Simulation summary

r2SCAN predicts that K2ThO3 (space group C2/m, no. 12) has a ΔE(VB1–VB2) of 0.03 eV.
r2SCAN+rVV10 gives C28H14Cl2N4 (space group P-1, no. 2) a ΔE(VB1–VB2) of 1.43 eV.
r2SCAN gives Ag2HgGeSeS3 (space group Cm) a ΔE(VB1–VB2) of 0.01 eV.
r2SCAN+rVV10 predicts that BaSiAs2 (space group C2/c, no. 15) has a ΔE(VB1–VB2) of 0.00 eV.